{"formula": "tetragonal Ag2CdSiO4", "sg": "I-4", "case": "temperature: 300", "xc": "PET-MAD, anharmonic (SCPH), static frequency at 300 K, on a structure that the potential relaxed and DFT didn't", "static-limit frequency of the softest q = 0 optical phonon at 300 K from SCPH with a machine-learned force field [cm^-1]": 45}
{"formula": "Ca4Ta6O19", "sg": "I23", "case": "temperature: 300", "xc": "PET-OMAD, anharmonic (SCPH), static frequency at 300 K, on a structure that the potential relaxed and DFT didn't", "static-limit frequency of the softest q = 0 optical phonon at 300 K from SCPH with a machine-learned force field [cm^-1]": 47}